a Ga dangling bond (backed by two Sb and one O) near the interface of Al2O3 on Ga-terminated GaSb(001), 0.2 Å into the GaSb from interface 1, the upper cation-terminated (001) face of GaSb against Al2O3, total charge 0, reaction: Ga• + HF → Ga-F + H
functional: LC-ωPBE
remark: one path at one site in one model; the released atom ends up bonded, not free; an end point may not be fully relaxed; the products have a lower arrangement; not checked against measurements
final-state energy relative to the isolated neutral dangling bond and gas-phase HF: -0.76 eV

threefold As with two Ga and one As neighbour, carrying a dangling bond, near the interface of Al2O3 on As-terminated GaAs(001), 1.2 Å into the GaAs from interface 1, the upper As-terminated (001) face of GaAs against Al2O3, total charge 0, reaction: As• + HF → As-F + H
functional: HISS
remark: one path at one site in one model; the dangling bond's spin starts on another atom; the released atom ends up bonded, not free; an end point may not be fully relaxed; the path dips below its end; not checked against measurements
final-state energy relative to the isolated neutral dangling bond and gas-phase HF: 0.77 eV